We ran DFT-r2SCAN on an In atom (with a share of the trapped electrons; neighbours O at 2.10, 2.17 and 2.24 Å; nearest metal In at 2.78 Å; 3.39 Å from the defect) at an O vacancy holding one H (charge -1; as H on metal; the missing O was bonded to 3 In; nearest metals In at 1.9 Å, In at 2.0 Å, In at 3.4 Å, In at 3.5 Å and Zn at 3.5 Å) in amorphous indium zinc oxide with an atomic In:Zn ratio of 5:1 (remark: such values missed their lab check, which had only other elements; a learned potential made the glass; it may ionize in a larger cell; metals trap two of the electrons, and in HSE06 such forms are almost never as stable as charge +1; the sign means little, as η is near 1) and found that its quadrupole coupling constant C_Q of ¹¹⁵In is -416 MHz and its EFG tensor asymmetry is 0.98.
We ran HSE06 on r2SCAN geometries on an In atom (bonded to 6 O; 3.96 Å from the defect) at an O vacancy holding one H (charge +1; as H on metal; the missing O was bonded to 2 In and 2 Ga; nearest metals In at 1.9 Å, Ga at 2.0 Å, In at 2.1 Å, Ga at 2.9 Å and Ga at 3.6 Å) in amorphous In-Ga oxide (In:Ga = 2:1) (remark: such values missed their lab check, which had only other elements; a learned potential made the glass; includes a lasting rearrangement of the glass) and found that its quadrupole coupling constant C_Q of ¹¹⁵In is 150 MHz.